Simulation summary

* Ge-O bond breaking by HF<sub>2</sub>⁻(aq) in GeO<sub>2</sub> modeled as a Ge(OH)F<sub>2</sub>-OGe(OH)<sub>3</sub> cluster, 3 extra explicit H2O, [etchant] = 1 M, associative pathway: r²SCAN-D4/SMD//B3LYP-D4 (remark: this method missed its lab check; the change with temperature is unreliable) log10 of the Eyring rate per bond in s⁻¹ (80 °C, 1 mol/L of etchant) 6.8
* aqueous oxidation of the Si-H bond of Si(OSiH3)(SiH3)2-H (a cluster model of silicon's native oxide) by HO2⁻, 1 M etchant, +3 explicit H2O, multi-step oxidation: LC-ωPBE-D3(BJ)/SMD//B3LYP-D4 (remark: this method missed its lab check; the change with temperature is unreliable) log10 of the Eyring rate per bond in s⁻¹ (80 °C, 1 mol/L of etchant) -0.5
* aqueous cleavage of the P-O bond of PO(OH)2-OSi(OH)3 (a cluster model of phosphosilicate glass) by HF with H3O⁺, 3 additional explicit water molecules, 1 M preassociated etchant, associative pathway: LC-ωPBE-D3(BJ)/SMD//B3LYP-D4 (remark: this method missed its lab check; the change with temperature is unreliable) log10 of the Eyring rate per bond in s⁻¹ (80 °C, 1 mol/L of preassociated etchant) -3.8
* NH<sub>3</sub>-promoted aqueous-phase hydrolysis of the Ga-P linkage in the Ga(OH)<sub>2</sub>(H<sub>2</sub>O)-PH<sub>2</sub> cluster representing GaP, 3 additional explicit water molecules, 1 M etchant, hydrolysis: r²SCAN-D4/SMD//B3LYP-D4 (remark: this method missed its lab check; the change with temperature is unreliable; the metal has fewer neighbors than in many solids, so may react far more easily than its film; the metal may hold too few waters; ωB97M-V's barriers on metals are below measured ones) log10 of the Eyring rate per bond in s⁻¹ (80 °C, 1 mol/L of etchant) 2.4
* the aqueous cleavage of the Si-N bond of Si(OH)3-N(SiH3)2 (a cluster model of silicon nitride) by water (helped by H3PO4), 3 further explicit waters, etchant at 1 mol/L, associative path: r²SCAN-D4/SMD//B3LYP-D4 (remark: this method missed its lab check; the change with temperature is unreliable; ωB97M-V's Si-N barriers are far below those from measured etch rates) log10 of the Eyring rate per bond in s⁻¹ (80 °C, 1 mol/L of etchant) 0.3, log10 of the Eyring rate per bond in s⁻¹ (160 °C, 1 mol/L of etchant) 0.5
* Ge-Si bond breaking by HF(aq) in SiGe modeled as a Ge(GeH<sub>3</sub>)(SiH<sub>3</sub>)(OH)-SiH<sub>3</sub> cluster, reactants plus 3 explicit H2O, etchant conc. 1 M, direct non-adduct route: PBE0-D3(BJ)/SMD//B3LYP-D4 (remark: this method missed its lab check; the change with temperature is unreliable; ωB97M-V's barriers for Ge and SiGe are far above those from measured etch rates) log10 of the Eyring rate per bond in s⁻¹ (80 °C, 1 mol/L of etchant) -11.2
* aqueous reaction of water with the SiO<sub>2</sub> model cluster SiF<sub>3</sub>-OSiF<sub>3</sub> that breaks the Si–O bond, 3 additional explicit water molecules, pure water, associative mechanism: LC-ωPBE-D3(BJ)/SMD//B3LYP-D4 (remark: this method missed its lab check; the change with temperature is unreliable) log10 of the Eyring rate per bond in s⁻¹ (80 °C, in pure water) 7.8, log10 of the Eyring rate per bond in s⁻¹ (160 °C, in pure water) 7.4
* aqueous hydrolysis of the Si-N bond of Si(OH)<sub>3</sub>-NHSiH<sub>3</sub> (Si3N4 cluster model) assisted by F⁻, reactants plus 3 explicit H2O, etchant conc. 1 M, direct non-adduct route: LC-ωPBE-D3(BJ)/SMD//B3LYP-D4 (remark: this method missed its lab check; the change with temperature is unreliable; ωB97M-V's Si-N barriers are far below those from measured etch rates) log10 of the Eyring rate per bond in s⁻¹ (80 °C, 1 mol/L of etchant) -0.4
* Sn–O bond-breaking reaction of HBr with the Sn(CH<sub>3</sub>)(OH)<sub>2</sub>-OSn(OH)<sub>2</sub>CH<sub>3</sub> cluster (Sn-oxo photoresist model) in water, explicit solvation by 3 extra waters, 1 molar etchant in preassociated form, bond from metal to entering group formed first: r²SCAN-D4/SMD//B3LYP-D4 (remark: this method missed its lab check; the change with temperature is unreliable; rough, as its top isn't a saddle; the metal has fewer neighbors than in many solids, so may react far more easily than its film; the metal may hold too few waters; ωB97M-V's barriers on metals are below measured ones; forms with a further bridge, which can be much lower, were left out) log10 of the Eyring rate per bond in s⁻¹ (80 °C, 1 mol/L of preassociated etchant) 6.2
* Si–N bond cleavage in Si(NH<sub>2</sub>)<sub>2</sub>F-NHSiH<sub>3</sub> (silicon nitride cluster model) via acid hydrolysis with aqueous H<sub>3</sub>O⁺, 6 extra explicit H2O, [etchant] = 1 M, associative pathway: LC-ωPBE-D3(BJ)/SMD//B3LYP-D4 (remark: this method missed its lab check; the change with temperature is unreliable; probably overstates the barrier, as another protonated group would leave first; ωB97M-V's Si-N barriers are far below those from measured etch rates) log10 of the Eyring rate per bond in s⁻¹ (80 °C, 1 mol/L of etchant) 8.5, log10 of the Eyring rate per bond in s⁻¹ (160 °C, 1 mol/L of etchant) 8.1
* reaction in water in which HO<sub>2</sub>⁻ retains its O–O bond while cleaving the Ga–O bond of a Ga(OH)<sub>2</sub>(H<sub>2</sub>O)-OGa(OH)<sub>2</sub>(H<sub>2</sub>O) cluster used to model Ga<sub>2</sub>O<sub>3</sub>, plus 3 explicit H2O, etchant conc. 1 M, route beginning with attachment of the incoming group to the metal: ωB97M-V/C-PCM//B3LYP-D4 (remark: this method missed its lab check; the change with temperature is unreliable; the metal has fewer neighbors than in many solids, so may react far more easily than its film; the metal may hold too few waters; ωB97M-V's barriers on metals are below measured ones; forms with a further bridge, which can be much lower, were left out) log10 of the Eyring rate per bond in s⁻¹ (80 °C, 1 mol/L of etchant) 6.7
* Si-O bond breaking by OH⁻(aq) in SiO<sub>2</sub> modeled as a Si(OH)<sub>3</sub>-OSi(OH)<sub>3</sub> cluster, 1 further explicit water, etchant at 1 mol/L, associative path: ωB97M-V/C-PCM//B3LYP-D4 (remark: this method missed its lab check; the change with temperature is unreliable; with so few waters the separated reactants lie too high, so the etchant seems too reactive) log10 of the Eyring rate per bond in s⁻¹ (80 °C, 1 mol/L of etchant) 5.3
* oxidation of the Ge–Ge bond in the germanium cluster model GeF<sub>3</sub>–GeH<sub>3</sub> by HO<sub>2</sub>⁻ in aqueous solution, 1 M etchant, +3 explicit H2O, multi-step oxidation: r²SCAN-D4/SMD//B3LYP-D4 (remark: this method missed its lab check; the change with temperature is unreliable; ωB97M-V's barriers for Ge and SiGe are far above those from measured etch rates) log10 of the Eyring rate per bond in s⁻¹ (80 °C, 1 mol/L of etchant) 0.9
* Si-Cl cleavage in SiH(SiH<sub>3</sub>)<sub>2</sub>-Cl by F⁻ (halogen-etched Si cluster model, aqueous), 3 extra explicit H2O, [etchant] = 1 M, associative pathway: r²SCAN-D4/SMD//B3LYP-D4 (remark: this method missed its lab check; the change with temperature is unreliable; rough, as its top isn't a saddle) log10 of the Eyring rate per bond in s⁻¹ (80 °C, 1 mol/L of etchant) 6.7
* aqueous cleavage of the Si-Si bond of Si(NH2)3-SiH3 (a cluster model of silicon-rich nitride) by HF, 3 extra explicit H2O, [etchant] = 1 M, associative pathway: ωB97M-V/C-PCM//B3LYP-D4 (remark: this method missed its lab check; the change with temperature is unreliable; probably overstates the barrier, as another protonated group would leave first) log10 of the Eyring rate per bond in s⁻¹ (80 °C, 1 mol/L of etchant) 3.1
* the aqueous cleavage of the Si-O bond of Si(OH)3-OH by F⁻, 3 further explicit waters, etchant at 1 mol/L, associative path: PBE0-D3(BJ)/SMD//B3LYP-D4 (remark: this method missed its lab check; the change with temperature is unreliable) log10 of the Eyring rate per bond in s⁻¹ (80 °C, 1 mol/L of etchant) 0.3
* aqueous-phase Si–O bond scission in the SiO<sub>2</sub> cluster model SiF<sub>3</sub>-OSi(OH)<sub>3</sub> by HF in the presence of acetic acid, 3 additional explicit water molecules, 1 M preassociated etchant, associative pathway: r²SCAN-D4/SMD//B3LYP-D4 (remark: this method missed its lab check; the change with temperature is unreliable) log10 of the Eyring rate per bond in s⁻¹ (80 °C, 1 mol/L of preassociated etchant) 8.2
* Si-Ge bond breaking by OH⁻(aq) in SiGe modeled as a Si(OH)<sub>3</sub>-GeH<sub>3</sub> cluster, 3 extra explicit H2O, [etchant] = 1 M, associative pathway: LC-ωPBE-D3(BJ)/SMD//B3LYP-D4 (remark: this method missed its lab check; the change with temperature is unreliable; ωB97M-V's barriers for Ge and SiGe are far above those from measured etch rates) log10 of the Eyring rate per bond in s⁻¹ (80 °C, 1 mol/L of etchant) 4.5
* aqueous cleavage of the Si-H bond of Si(OSiH3)(SiH3)(OH)-H (a cluster model of silicon with oxygen) by HF, 3 extra explicit H2O, [etchant] = 1 M, associative pathway: PBE0-D3(BJ)/SMD//B3LYP-D4 (remark: this method missed its lab check; the change with temperature is unreliable) log10 of the Eyring rate per bond in s⁻¹ (80 °C, 1 mol/L of etchant) 1.7
* Ga-As bond breaking by H<sub>3</sub>PO<sub>4</sub>(aq) in GaAs modeled as a GaCl<sub>2</sub>(H<sub>2</sub>O)-AsH<sub>2</sub> cluster, plus 3 explicit H2O, etchant conc. 1 M, route beginning with attachment of the incoming group to the metal: ωB97M-V/C-PCM//B3LYP-D4 (remark: this method missed its lab check; the change with temperature is unreliable; the metal has fewer neighbors than in many solids, so may react far more easily than its film; the metal may hold too few waters; ωB97M-V's barriers on metals are below measured ones) log10 of the Eyring rate per bond in s⁻¹ (80 °C, 1 mol/L of etchant) 1.4, log10 of the Eyring rate per bond in s⁻¹ (160 °C, 1 mol/L of etchant) 2.7
* aqueous hydrolysis of the Si-O bond of SiF<sub>3</sub>-OSi(NH<sub>2</sub>)<sub>3</sub> (SiON cluster model) assisted by H<sub>3</sub>PO<sub>4</sub>, 3 extra explicit H2O, [etchant] = 1 M, associative pathway: LC-ωPBE-D3(BJ)/SMD//B3LYP-D4 (remark: this method missed its lab check; the change with temperature is unreliable) log10 of the Eyring rate per bond in s⁻¹ (80 °C, 1 mol/L of etchant) 7.3, log10 of the Eyring rate per bond in s⁻¹ (160 °C, 1 mol/L of etchant) 8.3
* the aqueous oxidation of the Si-Sb bond of SiH2(OH)-SbH2 (a cluster model of antimony-doped silicon) by peracetic acid, 3 further explicit waters, etchant at 1 mol/L, multistep oxidation: PBE0-D3(BJ)/SMD//B3LYP-D4 (remark: this method missed its lab check; the change with temperature is unreliable; B3LYP-D4 and ωB97M-V disagree, so the saddle may be misplaced) log10 of the Eyring rate per bond in s⁻¹ (80 °C, 1 mol/L of etchant) 0.9
* aqueous oxidation of the Si-Ge bond of Si(GeH3)(OH)2-GeH3 (a cluster model of SiGe) by peracetic acid with HF, extra explicit H2O: 3, etchant: 1 M and preassociated, oxidation: multistep: PBE0-D3(BJ)/SMD//B3LYP-D4 (remark: this method missed its lab check; the change with temperature is unreliable; ωB97M-V's barriers for Ge and SiGe are far above those from measured etch rates) log10 of the Eyring rate per bond in s⁻¹ (80 °C, 1 mol/L of preassociated etchant) 0.8
* peracetic acid oxidation of the Si–H bond of the Si model cluster Si(SiH<sub>3</sub>)<sub>3</sub>–H in aqueous solution, concerted oxidation with 3 additional explicit waters, etchant concentration 1 mol L⁻¹: ωB97M-V/C-PCM//B3LYP-D4 (remark: this method missed its lab check; the change with temperature is unreliable; B3LYP-D4 and ωB97M-V disagree, so the saddle may be misplaced; probably too high, as this functional overestimates saddles with a long O-O bond) log10 of the Eyring rate per bond in s⁻¹ (80 °C, 1 mol/L of etchant) -10.6